{"compound": "Zn at the Σ7 twist grain boundary on the (111) plane of fcc Cu", "system": "1 solute atom per 1.16 nm²", "method": "PBEsol", "remark": "only its sign in r2SCAN was checked against measurements", "free-surface minus interface segregation energy per solute atom (Rice-Wang, negative = embrittling), with the most stable site on either fracture surface [eV]": -0.19}
{"compound": "Y in bcc Mo at the Σ = 3 symmetric tilt boundary, GB plane (111), rotation axis [1-10]", "system": "1 solute atom per 0.69 nm²", "method": "RPBE", "remark": "only its sign in r2SCAN was checked against measurements", "Rice-Wang ΔW_sep per solute, no solute migration to a better surface site after cleavage (< 0 embrittling) [eV]": -0.27}